Calculated properties

Formula & System & Method & Remark & Minimum Cl-Zr distance between adsorbate Cl and surface Zr [Å] & Largest Δr(Cl–Cl) upon adsorption [Å] \\
\hline
Cl₂ on fluorinated m-ZrO₂(1̄11), surface F density 18.0 × 10¹⁴ cm⁻² & coverage 0.75 × 10¹⁴ cm⁻², molecular state & r²SCAN+rVV10 & the surface is metastable, as it has a lower form & 3.34 & 0.003 \\